DFT results

With r2SCAN, we obtain for the (110) surface plane of cubic Co7Ni in Fm-3m, No. 225 (a half layer of Co termination above Co3Ni) a scalar surface stress ½ Tr f (positive if tensile) of 2.3 N/m.

With r2SCAN, we obtain for the (001) surface of CaTiO3 in Cmcm (ending in O over Ti2O2, from the bulk band edges) a CBM depth below vacuum of 4.07 eV.

With r2SCAN, we obtain for the (100) surface plane of monoclinic KBiP2S6 in P2_1, No. 4 (S termination above S) a surface energy γ of 0.16 J/m^2.

Calculations on the (111) surface plane of cubic LaCr2Al20 in Fd-3m, No. 227 (3 Al termination above 3 Al and 6 Al) with r2SCAN yield a work function Φ of 4.41 eV.